Computed values

PBEsol ΔSCF on r2SCAN+rVV10 geometries predicts that a C atom (in C3H8AlO2; bonded to 3 H and C; one of 2 alike) of the adsorbed product of the step O-AlMe(OiPr)* + H2O → O-Al(OH)(OiPr)* + CH4 (earlier: AlMe2(OiPr) monomer binds at O-H and loses Me as CH4) on hydroxylated monoclinic HfO2(-111) surface (2.3 terminal OH/nm², 2.3 bridging OH/nm²) (at a coverage of 0.76/nm²) (remark: not checked against measurements; the product may have lower forms) has a core-level C 1s binding-energy shift (relative to C bonded to 3 H and C in gaseous AlMe2(OiPr)) of -0.58 eV. HSE06 ΔSCF on r2SCAN+rVV10 geometries predicts that a C atom (in C4H10O2Sb; bonded to 3 H and C; one of 2 alike) of the adsorbed product of the step N-H* + Sb(OEt)3 → N-Sb(OEt)2* + EtOH on β-Si3N4(0001) termination carrying 6.0 NH2 + 6.0 NH per nm² (at a coverage of 0.67/nm²) (remark: not checked against measurements; the product may have lower forms; less sure, as electrons probably drifted into a level that the hole pulls down) has a core-level C 1s binding-energy shift (relative to C bonded to 3 H and C in gaseous Sb(OEt)3) of -1.30 eV. HSE06 ΔSCF on r2SCAN+rVV10 geometries predicts that a C atom (in CH3; bonded to 3 H, and to O of the surface) of reacted AlMe2Cl (split into CH3AlCl (on Cu and O) and CH3O (with O from the slab, with no bond to the surface)) on pristine Cu2O (111) facet (at a coverage of 0.81/nm²) (remark: not checked against measurements; another termination may be more stable; the surface is metastable, as it has a lower form; other products may be lower; less sure, as electrons probably drifted into a level that the hole pulls down) has a core-level C 1s binding-energy shift (relative to C bonded to 3 H and Al in gaseous AlMe2Cl) of 1.84 eV. PBEsol ΔSCF on r2SCAN+rVV10 geometries gives a C atom (in C6H14N; bonded to 3 H and C; one of 4 alike) of the adsorbed product of the step SiH3(NiPr2) → SiH3* + NiPr2* on bare Cu(111) (coverage 1.14 per nm²) (remark: not checked against measurements; the product may have lower forms) a core-level C 1s binding-energy shift (relative to C bonded to 3 H and C in gaseous SiH3(NiPr2), after adding the adsorbate-free surface's work function) of -1.18 eV.